r²SCAN gives an O atom (neighbours In at 2.07 Å (which has 4 O), In at 2.13 Å (5 O), In at 2.13 Å (5 O); 2.58 Å from the defect) at an O vacancy holding one H (charge 0; as H on metal; the missing O was bonded to 3 In and 1 Ga; nearest metals In at 1.9 Å, Zn at 2.1 Å, In at 2.3 Å, Ga at 3.0 Å and Ga at 3.5 Å) in a-InGaZnO4 (low density, 5.53 g/cc) (remark: a learned potential made the glass; this form is never the stable one in HSE06) a s-orbital spin population in the atom's PAW sphere of 0.010 electrons and a p-electron spin moment of the atom within its PAW sphere of 0.051 electrons.
PBEsol + Kubo-Greenwood predicts that random substitution of ruthenium by aluminum in Al3Ru2 (I4/mmm, No. 139) (concentration 15% on the ruthenium sublattice, 6.0 per 100 sites overall, frozen ions, orientationally averaged) (remark: not checked against measurements) has a residual resistivity ρ0 of 193 μΩ·cm and a concentration-normalised residual resistivity of the defects of 32 μΩ cm per % of sites.
DD-r²SCAN predicts that ruthenium replacing zirconium in monoclinic zirconium oxide (P21/c, No. 14) (spin state with total moment 2 μB for defect charge 0 and 1 μB for defect charge -1) (remark: such barriers missed their lab check, and real ones can be far lower) has an electron capture barrier from Marcus theory (initial charge state 0) of 1.13 eV.
r²SCAN+rVV10 predicts that TiO2 in the rutile structure with Be on 1 of the Ti sites and 1 O site left vacant in 12 formula units (relaxed to zero stress, lowest-energy configuration sampled, SG P1) (remark: not checked against measurements) has an effective coordination number of Be of 3, a maximum displacement d_max of Be from its ideal site of 0.88 Å and a maximum displacement d_max of O from its ideal site of 0.20 Å.
harmonic transition-state theory on r²SCAN+rVV10//rev-vdW-DF2 gives the reaction CH2NH2* → CH2NH* + H* on Mo(111) (remark: the same calculation in rev-vdW-DF2 missed its lab check on barriers) a log₁₀ of the forward rate constant kf (s⁻¹) at 200 °C of 5.3, a log₁₀ of the forward rate constant kf (s⁻¹) at 300 °C of 6.7, a log₁₀ of the forward rate constant kf (s⁻¹) at 400 °C of 7.7 and a 300 °C reverse rate constant per site at unit coverages, log10(k/s⁻¹) of -0.1.
r²SCAN+rVV10 predicts that the reaction Mg* + 2 F* + 2 SiCl4(g) → Mg vacancy + MgCl2(g) + 2 SiFCl3(g) at a top Mg atom (originally bonded to 5 F) on (110) MgF2 surface (in-plane supercell area: 1.58 nm2) (remark: this method missed its lab check on which materials etch) has a net reaction energy per atom removed of 4.71 eV.
rev-vdW-DF2 predicts that the decomposition of surface-bound MoO(OH) to surface-bound MoO and OH on silicon-terminated tetragonal MoSi2(112) (remark: this method missed its lab check) has an ETS − EIS, with the adsorbed reactant as initial state of 0.88 eV.
r²SCAN+rVV10 gives a bilayer of WSSe (S-W-Se from the bottom) on MoSSe (S-Mo-Se from the bottom) with its upper layer shifted 5/6 of the cell's long diagonal from AbA AbA stacking (sites lettered from the bottom, anions in capitals, strained to a common lattice, AbA BcB is at 1/3) (remark: not checked against measurements) an energy relative to AbA BcB stacking of 45.16 meV per unit cell, a van der Waals gap (distance between facing atomic planes) of 3.544 Å and an electrostatic potential of the top vacuum region relative to the bottom one of 1426.4 mV.